Calculated properties

## GaxIn1−xTaO4 (x = 0.9) in #13, substitutionally disordered alloy
r2SCAN results
mean nearest-neighbour Ga–O distance: 1.99 Å
mean nearest-neighbour In–O distance: 2.13 Å

## tetragonal Ag2Ba2CoO2Se2 (103) surface in #139, outermost layer CoO, subsurface BaAg, from the bulk band edges
r2SCAN results
E_vac − E_VBM: 4.6 eV